Simulation summary

interstitial O near the interface of Al2O3 on cation-terminated In0.5Ga0.5As(001), 0.7 Å into the In0.5Ga0.5As from interface 2, the lower cation-terminated (001) face of In0.5Ga0.5As against Al2O3, bonded to 1 As + 1 In at charge +2, bonded to 1 Al + 1 Ga + 1 In at charge -2; r²SCAN (remark: one site in one model; one charge is only metastable; includes a wider rearrangement of the stack; the defect moves or rebonds away from this site; a charge may be bound only by the small cell; its depth differs with its charge; the same calculation in HSE06 missed its lab check); Fermi level position above the In0.5Ga0.5As VBM where the stable charge state changes between 0 and -2 0.20 eV
α-cristobalite SiO2(101) slab bearing 4.9 single silanols (≡Si-OH) per square nanometer of surface, band of the O-H stretch of OH bonded to Hf and Si (one mode per cell) at the reacting site before the step Hf-O-H* + ZnEt2 → Hf-O-ZnEt* + C2H6 (earlier: HfCl4 binds at O-H and loses Cl as HCl, then H2O replaces the grafted group's Cl with OH, releasing HCl (three times)), in-plane cell area of 1.6 nm²; r²SCAN+rVV10 (remark: such values missed their lab check in r2SCAN+rVV10); harmonic frequency 3693 cm⁻¹; 0→1 transition wavenumber (Morse oscillator estimate) 3501 cm⁻¹; harmonic wavenumber with deuterium substituted for hydrogen 2688 cm⁻¹
gallium monophosphide (GaP), point defect Rh_Ga, spin magnetic moments of 3 and 2 μB in charge states -1 and -2, respectively; DD-r²SCAN (remark: such values missed their lab check); ΔE_rel at q = -1, initial geometry q = -2 0.19 eV; S (q = -1, from the q = -2 geometry) 11; effective phonon frequency ħΩ for charge state -1 in the -1/-2 configuration coordinate diagram 17 meV; ΔE_rel at q = -2, initial geometry q = -1 0.19 eV; S (q = -2, from the q = -1 geometry) 11; effective phonon frequency ħΩ for charge state -2 in the -1/-2 configuration coordinate diagram 17 meV
elemental silicon (Si), point defect Bi_Si, charge 0, spin 1/2, about Td symmetry, nucleus: Bi with 4 Si at 2.63 Å, part of the defect, 2.63 Å from the atom with the most spin; PBEsol on HSE06 geometries (remark: the cell is far too small for this state; the isotropic part lacks core polarization); isotropic hyperfine constant a_iso of bismuth-209 2534 MHz; b for ²⁰⁹Bi (A∥ = a + 2b) 0.00 MHz
AlH(CH3)Cl adsorbed on Al-terminated Ni2Al3(10-11); rev-vdW-DF2 (remark: this method missed its lab check on binding energies); Gibbs adsorption energy within the harmonic approximation at 200 °C and 10 Pa -0.95 eV; Gibbs adsorption energy within the harmonic approximation at 300 °C and 10 Pa -0.68 eV; Gibbs adsorption energy within the harmonic approximation at 400 °C and 10 Pa -0.41 eV
amorphous In-Ga-Zn oxide (In:Ga:Zn = 3:1:2), Ga atom (bonded to 4 O; 3.76 Å from the defect) at two interstitial H from a split H2 (charge 0; as one H on metal and a hydroxyl; the metals nearest to either H are Zn at 1.6 Å, Zn at 1.9 Å, Ga at 2.3 Å, Zn at 2.5 Å and In at 2.7 Å); LAK on r²SCAN geometries (remark: such values missed their lab check; a learned potential made the glass; includes a lasting rearrangement of the glass); ⁷¹Ga quadrupolar coupling constant C_Q -15.2 MHz
amorphous In-Ga-Zn oxide (In:Ga:Zn = 2:1:3), O atom (bonded to 3 In; 3.72 Å from the defect) at an O vacancy holding two H (charge 0; as two H on metals; the missing O was bonded to 3 In and 1 Zn; nearest metals In at 2.0 Å, In at 2.1 Å, Zn at 2.5 Å, In at 2.6 Å and Zn at 3.2 Å); HSE06 on r²SCAN geometries (remark: such values missed their lab check; a learned potential made the glass); electric quadrupole coupling constant C_Q of the O-17 nucleus 5.76 MHz
β-gallium sesquioxide, Ca_Ga-V_Ga associate, on Ga bonded to 4 O at 1.84 Å on average and Ga bonded to 6 O at 2.00 Å on average, magnetization 2 μB per cell at charge 0 and 1 μB per cell at charge -1; r²SCAN (remark: the same atoms are lower as another defect; the spin is unsure; this method missed its lab check); acceptor ionization energy (−/0) 0.90 eV; acceptor level (−/0) below Ec 2.12 eV
gas-phase dissociative electron attachment e⁻ + LaPhCl2 → LaCl2⁻ + Ph; CCSD(T)//ωB97X-D3(BJ) (remark: not checked against measurements); 0 K thermochemical threshold energy 1.99 eV
H-covered Ge(110) surface, apart from the reacting sites, reaction SiCl3* + H* → SiCl2* + HCl(g) (elimination from an adsorbed fragment; the group's Cl leaves with the other site's H) at two bonded surface atoms (Ge-SiCl3 and Ge-H), A = 1.36 nm² per surface cell; RPBE//r²SCAN+rVV10 (remark: not checked against measurements; a state with two lone dangling bonds may have a lower, spin-polarized form; other bonds change too); reverse reaction barrier relative to the adsorbed product state 0.54 eV
In2S3 bilayer of the α-In2Se3 type, fourfold faces on the outside, going from AbBcA BaCcB to AbBcA CbAaC stacking by sliding, under a normal load of 4 GPa, stacking sequence read from the bottom, uppercase = anion; LDA (remark: not checked against measurements; a layer's own planes slip at some shifts, so it may keep its form only by symmetry); fixed lattice constant (a = a_monolayer) 3.824 Å; change in the potential step ΔV = V(vacuum above) − V(vacuum below) -76.1 mV; 2D switchable OOP polarization (half the absolute change in dipole moment per area) 0.337 pC/m
gaseous ZnHF, name: fluorohydridozinc; binary-encounter-Bethe (BEB) theory on G0W0 levels//ωB97X-D3(BJ) (remark: not checked against measurements); total electron-impact ionization cross section Q_ion(15 eV) 0.309 Å²; total electron-impact ionization cross section Q_ion(20 eV) 1.16 Å²; total electron-impact ionization cross section Q_ion(30 eV) 2.56 Å²; total electron-impact ionization cross section Q_ion(50 eV) 3.92 Å²; total electron-impact ionization cross section Q_ion(70 eV) 4.45 Å²; total electron-impact ionization cross section Q_ion(100 eV) 4.67 Å²
a-C:H (36 at.% H, C96H54), reaction C=C + NH3 → C(NH2)-CH of one molecule with one C=C bond, at one 1.36 Å bond picked for a low transition state, with the attacked C bonded to 3 C, and the double bond's other C to 3 C at angles of 117° and 124° to the bond; r²SCAN on r²SCAN+rVV10 geometries (remark: the same calculation in r2SCAN+rVV10 missed its lab check on reaction energies; the glass is a bond-switching model); energy of reaction from the separated gas molecule and glass, negative when energetically favored 0.00 eV
HfO2/SiO2 bilayer on (001) silicon, O atom (bonded to 2 Si at 1.60 to 1.65 Å with an angle of 154°; 2.5 Å from the defect's centre; at the Si/SiO2 interface at the channel's upper face) at interstitial H (charge +1; 0.9 Å into the Si from the Si/SiO2 interface at the channel's upper face) in a stack; HSE06 ΔSCF (remark: atoms' shifts narrowly missed their lab check; one small model of the interface); defect-induced shift in the O 1s binding energy of the same atom 0.93 eV
polar orthorhombic (Pca21) HfO2 with La on 6.25% of the cation sites and compensating vacancies on 1.56% of the O sites, clamped to the polar phase's (111) plane at +2% biaxial strain, in its own lowest orientation, one quasi-random Hf30La2O63 cell; HSE06 on r²SCAN+rVV10 geometries (remark: not checked against measurements); ΔE relative to the polar Pca2_1 film 0.0 meV per formula unit
4H-carborundum, point defect Au_Si, 4H polytype, charge -1, spin 1, on the hexagonal site of Si, about Cs symmetry, nucleus: C with 4 Si at 1.87 to 1.89 Å, 4.78 Å from the atom with the most spin, mean of 2 alike; DD-PBE0 on HSE06 geometries (remark: the ground state is unsure); isotropic HFCC for ¹³C 8.44 MHz; axial component b of the carbon-13 hyperfine tensor (A∥ = a + 2b) 1.73 MHz; net spin within the atom's Voronoi cell 0.032 electrons